Computed values

Compound	Space group	Case	Method	Remark	Result
TiWSi<sub>4</sub>	Amm2	(001)-plane biaxial strain: -2.4%	r2SCAN	doubtful	energy difference ΔE with respect to the unstrained lattice 11.94 meV per atom
akimotoite (MgSiO3)	R-3	+1% uniaxial strain along [0001]	r²SCAN+rVV10	-	energy difference ΔE with respect to the unstrained lattice 0.973 meV per atom; uniaxial stress (tension positive) 3.551 GPa
Pt<sub>2</sub>AuAg	C2/m	+1.12% [100]/[010] shear strain	PET-OMat-S (machine-learned potential)	-	energy difference ΔE with respect to the unstrained lattice 0.137 meV per atom; shearing stress (τ) 0.246 GPa
WMo<sub>2</sub>Si<sub>6</sub>	C222	uniaxial strain ε = -0.8% along [001]	PBEsol	-	energy difference ΔE with respect to the unstrained lattice 1.064 meV per atom; uniaxial stress (tension positive) -3.119 GPa
Fe<sub>2</sub>Pt<sub>3</sub>Co<sub>3</sub>	P4mm	(001)-plane biaxial strain: +1.6%	PBEsol	doubtful	energy difference ΔE with respect to the unstrained lattice 5.641 meV per atom
Ba<sub>2</sub>SnTiO<sub>6</sub>	Fm-3m	(001)-plane biaxial strain: +2%	PET-OMAD-S (machine-learned potential)	-	energy difference ΔE with respect to the unstrained lattice 9.665 meV per atom; average of the two in-plane principal stresses (tension taken as positive) 5.610 GPa
α-LiAlO<sub>2</sub>	R-3m	(0001)-plane biaxial strain: -0.75%	PBEsol+D3(BJ)	-	energy difference ΔE with respect to the unstrained lattice 1.569 meV per atom; average of the two in-plane principal stresses (tension taken as positive) -3.938 GPa
PdCoSi<sub>4</sub>	P4/mmm	(001)-plane biaxial strain: +1.5%	PET-OMAD-S (machine-learned potential)	-	energy difference ΔE with respect to the unstrained lattice 2.817 meV per atom; average of the two in-plane principal stresses (tension taken as positive) 2.147 GPa